compound & system & theory & remark & result \\
\hline
the reaction Ru(cyclo[CH2CHCHCHCHCH])(PhEt)* → Ru(PhEt)* + cyclo[CH2CHCHCHCHCH]* on Ru(10-11) & PhEt: ethylbenzene & rev-vdW-DF2 & this method puts whole depositions too far uphill; an adsorbate's ring lies on the surface, and has nearly left its metal & reaction energy (each species adsorbed separately) -0.15 eV \\
α-cristobalite SiO₂(101) with a single-silanol surface concentration of 4.9 × 10¹⁴ cm⁻² & reaction O-Si(OEt)3* + O → O-Si(OEt)2(OCHMe)* + OH (hydrogen abstraction by a radical; following O-H* + Si(OEt)4 → O-Si(OEt)3* + EtOH; the grafted Si is bonded to one O of the surface), 1.63 nm² supercell & RPBE//r2SCAN+rVV10 & not checked against measurements & reaction energy (from the separated reactants to the separated products) -0.41 eV; reaction energy (from the separated reactants to the adsorbed products, before desorption) -0.56 eV; desorption energy of the gaseous product 0.15 eV \\
BH₂F* dissociation to BHF* + H* at the (100) surface of rhodium & - & r2SCAN+rVV10//rev-vdW-DF2 & not checked against measurements & reaction energy (each species adsorbed separately) -1.68 eV \\
glassy Al₃O₃N & reaction Al-O + HCl → Al-Cl + H-O of one molecule with one Al-O bond, one site picked for a low-lying product, d(Al–O) = 1.7 Å, ∠Al–O–Al = 166°, attacked Al bound to 4 O, leaving O to 2 Al & PBE0-D3(BJ) on r2SCAN+rVV10 geometries & the same calculation in r2SCAN+rVV10 missed its lab check on reaction energies; a learned potential made the glass; other bonds change too; the search is unsure in glasses with a metal; the molecule falls apart with no barrier; the attacked bond doesn't fully break & reaction energy (from the free gas and the empty glass, negative if favourable) -0.11 eV \\
bare (100) surface of Si₀.₅Ge₀.₅, p(2×2) reconstructed with tilted dimers & etch step (*Ge)2(*SiF)GeF → (*Ge)2GeF2 + *Si (F moving from its neighbour; once the site has reacted with 1 F2), 1.22 nm² surface cell & RPBE//r2SCAN+rVV10 & not checked against measurements; one random arrangement of the alloy & reaction energy 2.27 eV; reaction energy (to the product, at the best site found) 2.26 eV \\
the reaction Ni(CO)2* → Ni(CO)* + CO* on Al-terminated Ni2Al3(10-11) & - & r2SCAN+rVV10//rev-vdW-DF2 & this method puts whole depositions too far uphill & reaction energy (each species adsorbed separately) 0.31 eV \\
the reaction HCOOH* → COOH* + H* on Ir(211) precovered with 1.6 hfac per nm² & 1.82 nm² cell, hfac: hexafluoroacetylacetonate & optB88-vdW//rev-vdW-DF2 & not checked against measurements & reaction energy (each species adsorbed separately) -0.76 eV \\
cleavage of CHC* into C2* and H* on Al/Cu-terminated η2-CuAl(001) (setting with b shortest and a longest) & - & RPBE//rev-vdW-DF2 & not checked against measurements & reaction energy (each species adsorbed separately) 0.43 eV \\
COH* dissociation to CO* + H* at the (111) surface of platinum & - & RPBE//rev-vdW-DF2 & not checked against measurements & reaction energy (each species adsorbed separately) -0.48 eV \\
mono-Br-terminated Si(100)-(2×1) (one Br bonded to each dimer atom) & etch step (*Si)2(*SiBr)SiBr + Br(g) → (*Si)2SiBr2 + *SiBr• (Br• breaking the Si-Si dimer bond), 1.18 nm² surface cell & r2SCAN+rVV10 & not checked against measurements; the product isn't quite the equation's; without the halogen atom's spin-orbit coupling & reaction energy (from the separated reactants to the product, at the best site found) -0.43 eV \\
reaction Ru(acac)2(CO)2* → Ru(acac)(CO)2* + acac* on Al/Ru-terminated RuAl(110) & acac: acetylacetonate & optB88-vdW//rev-vdW-DF2 & this method puts whole depositions too far uphill & reaction energy (each species adsorbed separately) -1.52 eV \\
amorphous SrTiO3 & reaction Sr-O + HCl → Sr-Cl + H-O of one molecule with one Sr-O bond, mean over 3 typical bonds & r2SCAN on r2SCAN+rVV10 geometries & the same calculation in r2SCAN+rVV10 missed its lab check on reaction energies; a learned potential made the glass; the search is unsure in glasses with a metal; at some sites the attacked bond doesn't fully break; at some sites it includes a lasting rearrangement of the glass & reaction energy (from the free gas and the empty glass, negative if favourable) -0.06 eV \\
the reaction HN(CH3)2* → N(CH3)2* + H* on Al/Cu-terminated θ-CuAl2(101) & - & optB88-vdW//rev-vdW-DF2 & not checked against measurements & reaction energy (each species adsorbed separately) -0.25 eV \\
CH₃NHC(ads) → CH₂NHC(ads) + H(ads) on CoSi₂(110) with mixed Co/Si termination & - & RPBE//rev-vdW-DF2 & not checked against measurements & reaction energy (each species adsorbed separately) 0.57 eV \\
reaction AlBr* → Al* + Br* on Al-terminated D023-ZrAl3(110) & - & r2SCAN+rVV10//rev-vdW-DF2 & this method puts whole depositions too far uphill & reaction energy (each species adsorbed separately) -0.34 eV \\
diamond(110) that is otherwise H-covered & reaction PH2* → PH* + H* (decomposition of an adsorbed fragment; the group's H moves to a surface C atom that is bonded to its site) at two bonded surface atoms (C-PH2 and bare C), 1.07 nm² supercell & HSE06-D3(BJ)//r2SCAN+rVV10 & not checked against measurements & reaction energy -0.73 eV \\
splitting of surface-bound SiH₂Cl₂ into surface-bound SiH₂Cl and Cl on the Co/Si-terminated (100) face of CoSi already carrying 13.7 adsorbed silicon atoms per square nanometer & surface cell area 1.17 nm² & optB88-vdW//rev-vdW-DF2 & not checked against measurements & reaction energy (each species adsorbed separately) -1.06 eV \\
elementary step SiH₂Br* + * → SiH₂* + Br* on Mo₅Si₃(110) with Si termination & - & optB88-vdW//rev-vdW-DF2 & not checked against measurements & reaction energy (each species adsorbed separately) -0.29 eV \\
clean wurtzite ZnO(101̄0) surface & reaction ZnEt* → Zn* + Et* (further dissociation; following ZnEt2 → ZnEt* + Et*; the grafted Zn is bonded to one O of the surface), 1.34 nm² surface cell & HSE06-D3(BJ)//r2SCAN+rVV10 & not checked against measurements & reaction energy 2.24 eV; reaction energy (to the product, at the best site found) 1.33 eV \\